r²SCAN run on Ir0.75Ni0.25Ge (Pnma), random alloy finished: formation energy = -0.3 eV atom⁻¹
r²SCAN run on Y3Cu4Si4 (Immm) finished: formation energy = -0.7 eV atom⁻¹
r²SCAN run on Cu2Cd0.5Mn0.5SiSe4 (Pmn21), random alloy finished: formation energy = -0.5 eV atom⁻¹
r²SCAN+U run on NiMn0.25Rh0.75F6 (R-3), random alloy finished: formation energy = -2.1 eV atom⁻¹
r²SCAN run on orthorhombic kappa-gallia finished: formation energy = -2.1 eV atom⁻¹ [experimental value: Ga2O3 (C2/m): formation enthalpy = -1079.5 kJ/mol]
r²SCAN run on Ba4Nb0.5Ta1.5O9 (P63/m), chemically disordered alloy finished: formation energy = -3.2 eV atom⁻¹
r²SCAN+rVV10 run on Zn2InF8 (P-1) finished: formation energy = -2.4 eV atom⁻¹
r²SCAN run on BaV8O21 (P-1) finished: formation energy = -2.6 eV atom⁻¹
r²SCAN run on Mg3ZnO4 (P4/mmm) finished: formation energy = -2.6 eV atom⁻¹
r²SCAN+rVV10 run on Cs10PdP4S16 (P42/mmc) finished: formation energy = -1.2 eV atom⁻¹
r²SCAN run on schafarzikite-type zinc antimonite finished: formation energy = -1.5 eV atom⁻¹
r²SCAN run on Ti0.25V0.75B2 (P6/mmm), chemically disordered alloy finished: formation energy = -0.9 eV atom⁻¹